| Crystal | Space group | Case | Theory | Remark | Result |
|---|---|---|---|---|---|
| Lu-doped antipolar orthorhombic Pbca ZrO2 with 6.25% Lu on the cation sites and 1.56% charge-compensating O vacancies on the O sites | - | epitaxial constraint: polar phase (111), biaxial strain -2%, orientation of lowest energy for this phase, 1 SQS, Zr30Lu2O63 | r²SCAN+rVV10 | not checked against measurements | energy referenced to the polar Pca21 film -12.3 meV per formula unit |
| amorphous HfO2 surface with an F coverage of 6.7 nm⁻² | - | ligand transfer F* + Al(CH3)3 → CH3* + AlF(CH3)2, which hands CH3 to a top Hf atom (originally bonded to 5 F and 1 O), 1.19 nm² surface cell | rev-vdW-DF2//r²SCAN+rVV10 | r2SCAN+rVV10 missed its lab check on barriers; a higher saddle may lie on the way; a lower path may exist; a more strongly bound state lies off this path; one patch of a glass that a learned potential made; the surface is metastable, as it has a lower form | Ea,overall (largest rise from any state to a later one, incl. desorption) 1.37 eV |
| (0001)-oriented wurtzite AlN between short-circuited titanium-terminated TiN(111) electrodes | - | 8 cation planes thick, rock-salt TiN strained to fit the film, abrupt single-domain model, with 2/3 N added for each outermost cation at its top interface, polarized toward the top interface | TASK on r²SCAN+rVV10 geometries | not checked against measurements; sensitive to spin in the reference capacitor | top-interface n-type SBH change from its stoichiometric value 0.43 eV |
| α-cristobalite SiO2(101) surface with a single-silanol density of 4.9 nm⁻² | - | reaction O-WF5* + AlMe3 → O-WMeF4* + AlMe2F (ligand swap with a co-reactant; following O-H* + WF6 → O-WF5* + HF; the grafted W is bonded to one O of the surface), 1.63 nm² surface cell | r²SCAN+rVV10 | - | bond distance of the new W-C bond in the product state 2.11 Å |
| BN | F-43m | Fe on B's site next to a vacancy of B, in the lowest form on its migration path | HSE06 hybrid DFT | not checked against measurements | relaxation volume at charge -3, Fermi level at the top of the valence band 10.3 Å^3; relaxation volume for q = -3, EF at the CBM 8.7 Å^3 |
| Ru(0001), with a full layer of H in fcc hollows | - | N atom (in a molecule with no bond to the surface; bonded to 2 C and Si) of intact adsorbed SiMe3(NMe2), coverage 0.99 per nm² | r²SCAN ΔSCF on r²SCAN+rVV10 geometries | not checked against measurements | initial-state N 1s CLS (ref.: N bonded to 2 C and Si in gas-phase DMATMS, work function Φ of the adsorbate-free surface added) 0.86 eV |
| carbon-doped GaP (F-43m) with a dopant concentration of 7.7×10²⁰ atoms/cm³ (3.12% of the phosphorus replaced) | - | neutral dopants in a periodic supercell, undoped r2SCAN lattice parameters, without SOC | LAK on r²SCAN geometries | the same calculation in HSE06 missed its lab check | calculated Eg(doped) − Eg(undoped), taken between host-like band edges 0.001 eV |
| neutral Si–O bond hydrolysis in Si(OSiH3)F2–OSiH3 (SiO2 cluster model) in water | - | without additional explicit water molecules, etchant 1 mol L⁻¹, direct path (no adduct) | r²SCAN-D4/SMD//B3LYP-D4 | this method missed its lab check | free energy of the pre-reaction complex with respect to the isolated reactants at 25 °C 12.9 kJ mol⁻¹; Gibbs energy of the transition state relative to the separated reactants (Si-O forming, Si-O breaking and H transfer, 25 °C) 117.3 kJ mol⁻¹; ΔGPC relative to isolated reactants (T = 25 °C) 24.4 kJ mol⁻¹ |